With HSE06, we obtain for an O vacancy with added H near the interface of amorphous Al2O3 on amorphous In3GaZn2O8 (0.4 Å into the amorphous Al2O3 from interface 2) (remark: one site in one model; a nearby site is lower; a lower state of another sort isn't counted; includes a wider rearrangement of the stack; a lower structure may be missing; not checked against measurements) a H binding energy relative to interstitial H 5.8 Å into a-Al2O3, positive if bound, EF at the CBM of a-In3GaZn2O8 of -0.19 eV.